First-principles data

| compound | space group | system | method | remark | result |
|---|---|---|---|---|---|
| ordered AlSb0.75As0.25 | No. 215 | Ge substitutional on Al, alloy with an ordered atomic arrangement | r2SCAN+rVV10 | this charge state isn't settled | distance from the Ge atom to its nearest neighbour, As (charge 0) 2.67 Å; displacement of the Ge atom from the lattice site (charge 0) 0.02 Å |
| Al,Ta:Hf0.5Zr0.5O2, orthorhombic Pbcn, 6.25% Al + 6.25% Ta on cation sites | - | epitaxially strained to the (001) plane of the polar phase at -2% biaxial strain, in its own lowest-energy orientation, single Hf14Zr14Al2Ta2O64 SQS | r2SCAN | not checked against measurements | shortest edge of the pseudocubic cell 4.910 Å; middle edge of the pseudocubic cell 5.168 Å; longest edge of the pseudocubic cell 5.685 Å |
| 0.781 at.% Zn-substituted Ge (Fd-3m, impurity density 3.4×10²⁰ cm⁻³) | - | periodically repeated neutral dopants, lattice constants fixed at the undoped r2SCAN values, no SOC, L-point conduction band edge | LAK on r2SCAN geometries | the same calculation in HSE06 missed its lab check | rise of the absorption edge 0.440 eV |
| initially adsorbate-free p(2×2) asymmetric-dimer Si(100) slab with F added at an areal density of 13.5 nm⁻² | - | one impact of a neutral 15 eV Ar atom, incident along the normal, aimed at a point 0.1 Å from the highest atom, which is F, on a line that passes 0.10 Å from F 1.0 Å above the top and 1.01 Å from Si 0.2 Å below the top, slab at 0 K, depths below the host's highest atom, negative above it | r2SCAN molecular dynamics | the total energy wasn't well conserved; one trajectory, not a mean | gain in potential energy (at 96.7 fs) 8.99 eV; gain in potential energy (at 138 fs) 9.96 eV; gain in potential energy (at 180 fs) 9.13 eV; gain in potential energy (at 222 fs) 8.94 eV; gain in potential energy (at 294 fs) 7.34 eV; gain in potential energy (at 330 fs) 7.02 eV |